DFT results

Q: What does r²SCAN+rVV10 give for ordered Mg₀.₅Zn₀.₅O [#33]?
A: The ρ is 4.31 g/cm^3, the energy above the lowest-energy combination of other phases is 63 meV/atom and the energy of cohesion is 4.58 eV atom⁻¹.

Task: estimate the DD-r²SCANH with spin-orbit coupling result for Zn3BeTe4 [P-43m].
Answer: calculated band-gap energy 2.74 eV

Q: What does r2SCAN give for NbSi [#71]?
A: The shear modulus μ is 99 GPa and the elastic modulus (E) is 250 GPa.

Q: What does HSE06 give for Gd2Hf2O7 [Fd-3m]?
A: The atomic volume is 13.3 Å^3/atom.

Q: What does LDA give for the point defect Va_Pt⁰ in Cu3Au-type Pt₃Sn?
A: The M_tot(with vacancy) − M_tot(pristine) is 0.00 μ_B.

Q: What does r2SCAN give for Sr₂CaRh [#63]?
A: The elongation ratio of the Wulff shape is 1.42, the particle flatness (Wulff model) is 1.2, the area fraction of the dominant facet family in the Wulff shape is 28.3 %, the mean specific surface energy of the Wulff polyhedron is 0.44 J m-2, the 5 nm particle formation energy is -0.078 eV atom⁻¹ and the sphericity of the equilibrium crystal shape is 0.92.

Task: estimate the r²SCAN+U result for the (001) surface plane of BaV₁₀O₁₇ [#15].
Answer: ΔE_H* (anion site) -0.71 eV

Task: estimate the r2SCAN result for the (10-12) surface plane of Hf₃OsCu₂ [#164].
Answer: vacuum work function 4.13 eV